Simulation summary

NiO (Fm-3m); RPBE; frequency of the highest optical mode at Γ with LO–TO splitting: 416 cm⁻¹; LO phonon frequency at Γ: 416 cm⁻¹; vs experimental value: zone-centre LO phonon = 577 cm⁻¹ (298 K, neutron scattering)
tetragonal Na3SbS4; r2SCANh; frequency of the highest optical mode at Γ with LO–TO splitting: 411 cm⁻¹